Simulation summary

Crystal, Symmetry, Case, Functional, Remark, Result
Mn2ZnC, P63/mmc, -, DFT-r2SCAN, -, lowest antisite pair formation energy 1.98 eV
(11-20) cinnabar-type mercury(II) selenide surface, -, -, DFT-r2SCAN, -, E_surf 0.18 J/m^2
Ca2Al3Ge, Cm, -, DFT-r2SCAN, -, bulk modulus 56 GPa
LaV3O9, C2221, -, DFT-r2SCAN, -, magnetic moment 0.00 μ_B/atom
(10-17) Lu2Fe3Al surface, R-3m, -, DFT-r2SCAN, -, E_surf 1.79 J/m^2
Mo3Al2N, P4132, -, DFT-r2SCAN, -, crystal density 7.46 g cm⁻³; energy relative to competing phases 397 meV per atom; cohesive energy per atom 5.13 eV/atom; DOS at the Fermi level 0.76 per eV per atom
Sc2O3 (scandium sesquioxide), R-3c, Se interstitial defect, DFT-r2SCAN, -, ΔV_rel(Se_i) 19.9 Å3; M_tot(host cell + one Se atom) − M_tot(host cell) 0.00 Bohr magnetons
MoTeSe, P-3m1, -, r2SCAN+rVV10, -, shear modulus μ 32 GPa; Young's modulus 77 GPa
DyMg2Cr3S8, R-3m, -, r2SCAN+rVV10, with most of the surface rearranged, degree of elongation of the equilibrium particle shape 1.02; flatness of the crystal's equilibrium form 1; weighted surface energy γ̄ (Wulff shape) 0.85 J/m^2; E_f of a 5 nm nanoparticle -1.295 eV/atom
(101) CaAu surface, Cmcm, -, DFT-r2SCAN, -, work function φ 2.98 eV
AgAlSeS, Cc, -, r2SCAN+rVV10, -, bulk modulus 64 GPa
FeTa2S6, P-31m, -, DFT-r2SCAN, -, crystal density 5.42 g cm⁻³; energy relative to competing phases 36 meV per atom; cohesive energy per atom 5.19 eV/atom; DOS at the Fermi level 0.39 per eV per atom
NaSrYWO6, P21, -, "the study of doping limits (r2SCAN, against HSE06's band edges)", -, p-type Fermi level limit above Ev 2.45 eV; n-type Fermi-level pinning position below the conduction band edge 0.66 eV
SrLa2O4, Fd-3m, -, G0W0 with spin-orbit coupling, -, calculated band gap Eg 5.56 eV
Bi2OSe2, P4/nmm, Ga on Bi's site, "the study of a defect (r2SCAN+rVV10, against HSE06's band edges)", -, defect formation enthalpy at mid-gap EF under the growth conditions most favourable to the defect 1.81 eV
Cs2HfF6 (caesium hexafluorohafnate), P-3m1, -, DFT-HSE06, -, calculated lowest direct bandgap 9.58 eV
AgZnPO4 (silver zinc phosphate), P63, -, DFT-HSE06, -, calculated lowest direct bandgap 3.76 eV
(001) Pb4CrSn11Te16 surface, I4/mmm, -, r2SCAN+rVV10, -, E_surf 0.34 J/m^2
SrZr2O5, Pnma, -, a search for surface states (r2SCAN), may differ on a face or cut of like energy, calculated intrusion of empty surface bands into the bulk gap 0.43 eV; calculated energy by which filled surface states extend into the bandgap 0.13 eV; calculated portion of the bandgap spanned by surface states 0.57 eV
Sr8AlHf7N16, C2/m, -, r2SCANh, -, formation energy -1.45 eV/atom
La3Zn2, I4/mmm, -, DFT-r2SCAN, -, bulk modulus 38 GPa
MgNi4O8, R3m, -, r2SCAN+U, -, largest site-resolved magnetic moment 1.67 Bohr magnetons; Js 0.00 T; E(lowest non-FM order) − E(FM) -6 meV per magnetic atom
MgAlH5, C2221, -, DFT-HSE06, -, average volume per atom 8.9 Å3/atom
(001) MgCd2ZnSe4 surface, I-42m, -, r2SCAN+rVV10, -, E_surf 0.65 J/m^2
(001) Mg2GeN2 surface, P42/mbc, -, DFT-PBEsol, -, E_surf 0.88 J/m^2
(010) AgSn2Sb3 surface, Cc, -, DFT-r2SCAN, -, work function φ 4.57 eV
Rb2Ge2O5, C2/c, -, DFT-HSE06, -, formation energy -1.78 eV/atom
Sr3Pb2MgO8, Pm, -, DD-r2SCANH with spin-orbit coupling, -, excess of the smallest direct bandgap over the fundamental bandgap at the DD-r2SCANH level 0.15 eV
BaPd2Zn3, Cmcm, neutral Ba vacancy, r2SCAN+rVV10, -, net magnetic moment of the vacancy supercell relative to the pristine supercell 0.00 Bohr magnetons
CsCdP, P63/mmc, -, r2SCAN+rVV10, -, formation energy -0.46 eV/atom
Ag2HgGeSeS3, Cm, neutral S vacancy, r2SCAN+rVV10, -, net magnetic moment of the vacancy supercell relative to the pristine supercell 0.00 Bohr magnetons
CuRh2O4, I41/amd, (101) surface, RPBE, relaxed again into space group Fd-3m, energy of adsorption of CO (GGA-RPBE) -1.99 eV